First-principles data

[B3LYP-D4/C-PCM] the first transition state in the aqueous cleavage of the In-N bond of In(NH2)2(NH3)-NHIn(NH2)2(NH3) (a cluster model of InN) by HF with H3O⁺, 3 further explicit waters, etchant at 1 mol/L, its parts already together, a path on which the metal first binds the new group; at this point: In-F forms: interatomic distance r(In-N) for the bond to the departing group = 2.154 Å, magnitude of the unstable-mode frequency = 66 cm⁻¹, internuclear distance of the nascent In–F bond = 2.990 Å, angle of the bond being formed to the leaving-group bond = 70 deg